Calculated properties

Formula	Space group	Functional	Result	lab value
barium zirconium selenide	#70	r²SCAN+rVV10	volume 31.7 Å³ per atom	-
RuP$_{3}$	#15	HSE06	computed least direct gap 1.78 eV; density 5.36 g/cm³; energy above competing phases 69 meV/atom	-
Cs$_{2}$TeF$_{6}$	#225	r2SCAN	shear modulus 5 GPa; Young's modulus 14 GPa	-
Gd2PtHfO4	P4/mmm	PBE	volume 15.2 Å³ per atom	-
monoclinic zinc tungstate	-	r2SCAN	bulk modulus 161 GPa	bulk modulus 145 GPa (wolframite)
TiMnK$_{2}$Br$_{6}$	#26	r²SCAN+U+rVV10	formation energy -1.60 eV per atom	-
ZrCsBr$_{3}$	#187	r²SCAN+rVV10	volume 32.4 Å³ per atom	-
Na$_{2}$Ba$_{2}$C$_{3}$O$_{9}$	#38	r2SCAN	computed band gap 4.98 eV	-
Rh$_{2}$PtO$_{4}$	#166	r²SCAN+rVV10	net magnetic moment 0.00 μB per atom	-
ZrRuSi	P-62m	r2SCAN	shear modulus 107.8 GPa; Young's modulus 275 GPa	-
K2Ni3F9	Cmmm	r²SCAN+U	volume 13.0 Å³ per atom	-
LiSnSbSe3	P3m1	HSE06	computed band gap 0.37 eV	-
Ni$_{2}$Mn$_{2}$N	#139	PBE	density 7.46 g/cm³; energy above competing phases 6 meV/atom; cohesive energy 4.71 eV/atom; states at Fermi level 0.48 per eV per atom	-
Cs$_{5}$Cl$_{4}$	#12	PBE	net magnetic moment 0.00 μB per atom	-
NaFeF3	Cmcm	r²SCAN+rVV10	formation energy -2.64 eV per atom	-
Sn$_{2}$NiCa$_{2}$	#12	r2SCAN	density 5.08 g/cm³; energy above competing phases -2 meV/atom; cohesive energy 3.67 eV/atom; states at Fermi level 0.48 per eV per atom	-
IrReB$_{2}$	#187	r2SCAN	formation energy -0.26 eV per atom	-
VCrO$_{5}$	#85	r²SCAN+U+rVV10	density 3.62 g/cm³; energy above competing phases 41 meV/atom	-
Al$_{4}$BiSe$_{5}$	#25	r²SCAN+rVV10	volume 26.2 Å³ per atom	-
SrCaSi	Pnma	HSE06	computed band gap 0.85 eV	-
NbHfLuO$_{6}$	#7	HSE06	formation energy -3.34 eV per atom	-
Fe$_{2}$Mg$_{2}$Li$_{3}$N$_{4}$	#5	r²SCAN+rVV10	net magnetic moment 0.09 μB per atom	-
sodium orthoniobate	#4	r2SCAN	bulk modulus 40 GPa	-
cesium germanium chloride	#19	r²SCAN+rVV10	formation energy -1.58 eV per atom	-